{"compound": "Si (001) (2×1 phase, H-capped elsewhere)", "system": "band of the bend of SiH bonded to Ge and two Si (2 modes per cell) at the reacting site after the step Si2H6(g) → Si2H5* + H* (at the two atoms of one dimer (bare Si and bare Ge)), in-plane cell area of 2.4 nm²", "method": "DFT-PBEsol", "remark": "not checked against measurements; the product may have lower forms; rough, from few k-points", "total in-plane IR intensity per cell (both components added) [km/mol]": 630}
{"compound": "aminated monoclinic HfO2(001), with 3.8 bridging NH2 and 3.8 bridging OH per nm²", "system": "band of the O-H stretch of hydrogen-bonded OH bonded to two Hf (4 modes per cell), 1.1 nm² cell", "method": "r2SCAN+rVV10", "remark": "not checked against measurements", "I_IR per cell (E ⊥ surface) [km/mol]": 6.1}
{"compound": "amorphous SiO2 surface with 4.1 OH groups per nm²", "system": "band of the bend of OH bonded to Si (mixed with the rock of CH3 bonded to N; the highest in wavenumber of 3 such; one mode per cell) at the reacting site before the step O-H* + O-SiMe2(NMe2)* → (O)2SiMe2* + HNMe2 (earlier: SiMe2(NMe2)2 binds at O-H and loses NMe2 as HNMe2), in-plane cell area of 1.5 nm²", "method": "r2SCAN+rVV10", "remark": "not checked against measurements; one small patch, and a learned potential made the glass", "I_IR per cell (E ⊥ surface) [km/mol]": 0.1}
{"compound": "hydroxylated wurtzite ZnO(0001) (5.6 bridging OH/nm²)", "system": "band of the bend of OH bonded to three Zn (the lower in wavenumber of 2 such; one mode per cell) at the reacting site before the step O-H* + SiMe3(NMe2) → O-SiMe3* + HNMe2, in-plane cell area of 1.1 nm²", "method": "r2SCAN+rVV10", "remark": "not checked against measurements; the slab has an unscreened polarization field; less sure, as it couples to atoms that were held", "I_IR per cell (E ⊥ surface) [km/mol]": 0.0}
{"compound": "NH2/NH-terminated β-Si3N4(0001) (6.0 NH2 nm⁻², 6.0 NH nm⁻²)", "system": "band of the antisymmetric C-H stretch of CH3 bonded to N (the 3rd highest in wavenumber of 3 such; 4 modes per cell) at the reacting site after the step N-H* + HfCp(NMe2)3 → N-Hf(C5H5)(NMe2)2* + HNMe2, in-plane cell area of 1.5 nm²", "method": "rev-vdW-DF2", "remark": "not checked against measurements; the product may have lower forms", "I_IR per cell (E ⊥ surface) [km/mol]": 21}
{"compound": "hydroxylated α-Al2O3(0001) slab bearing 15.3 bridging OH per square nanometer of surface", "system": "band of the bend of OH bonded to two Al (the highest in wavenumber of 4 such; one mode per cell) at the reacting site after the step O-H* + O-HfCl3* → (O)2HfCl2* + HCl (earlier: HfCl4 binds at O-H and loses Cl as HCl), in-plane cell area of 1.4 nm²", "method": "DFT-PBEsol", "remark": "not checked against measurements; the product may have lower forms", "I_IR per cell (E ⊥ surface) [km/mol]": 0.2}
{"compound": "Ge (001) (2×1 phase, H-capped elsewhere)", "system": "band of the bend of GeH bonded to two Ge (the higher in wavenumber of 2 such; one mode per cell) at the reacting site after the step GeH3* → GeH* + H2(g) (at the two atoms of one dimer (Ge-GeH3 and Ge-H)), in-plane cell area of 2.6 nm²", "method": "rev-vdW-DF2", "remark": "not checked against measurements; the product may have lower forms", "I_IR per cell (E ⊥ surface) [km/mol]": 1.0}
{"compound": "otherwise H-passivated (11-20) surface of 4H-SiC", "system": "band of the Si-H stretch of SiH bonded to three C (the lower in wavenumber of 2 such; one mode per cell) at the reacting site before the step SiH4(g) → SiH3* + H* (at two bonded surface atoms (bare Si and bare C)), in-plane cell area of 1.1 nm²", "method": "DFT-PBEsol", "remark": "not checked against measurements", "I_IR per cell (E ⊥ surface) [km/mol]": 24}
{"compound": "Ru(0001) with no preadsorbed species", "system": "band of the rock of CH3 bonded to N (mixed with the antisymmetric deformation of CH3 bonded to N; the highest in wavenumber of 4 such; 4 modes per cell) at the reacting site after the step Hf(NMe2)4 → Hf(NMe2)3* + NMe2*, in-plane cell area of 1.0 nm²", "method": "r2SCAN+rVV10", "remark": "not checked against measurements; the product may have lower forms", "I_IR per cell (E ⊥ surface) [km/mol]": 18}